First-principles data

Crystal & Space group & Theory & Magnetization M [μB per atom] \\
\hline
ordered MnCo$_2$Ga$_{0.5}$Al$_{0.5}$ & P4/mmm, tetragonal & r²SCAN & 1.07 \\